Computed values

Al3IrRu2Sc3 (P-62m) was studied in r2SCAN, where its formation energy equals -0.7 eV/atom.

Cu2GdLuO2Te2 (P4mm) was studied in r2SCAN, where its formation energy equals -2.0 eV/atom.

Within r2SCAN, Sn4Zr5 (P63/mcm) is found to have a formation energy of -0.7 eV/atom.

SeSiY2 (I41/amd) was studied in r2SCAN, where its formation energy equals -1.5 eV/atom.

Within r2SCAN, AuGeLaSr (F-43m) is found to have a formation energy of -0.8 eV/atom.

Within r2SCAN, HfFe2Al5 (I4/mmm) is found to have a formation energy of -0.3 eV/atom.

Within r2SCAN+U, F6KMo (Immm) is found to have a formation energy of -2.8 eV/atom. When F6KMo (phase not stated) is measured, the formation enthalpy is -2075 kJ/mol.

Within r2SCAN+U, F6MgO2V2 (P1) is found to have a formation energy of -3.1 eV/atom.

Within r2SCAN+rVV10, Fe2Rb3S4 (Pnma) is found to have a formation energy of -1.1 eV/atom.

Within r2SCAN, Rh3Sn2Ti2 (R3m) is found to have a formation energy of -0.8 eV/atom.

Sr5In2Ga (Pbam) was studied in r2SCAN, where its formation energy equals -0.4 eV/atom.

Within r2SCAN, Sr2ZnIn2 (Amm2) is found to have a formation energy of -0.4 eV/atom.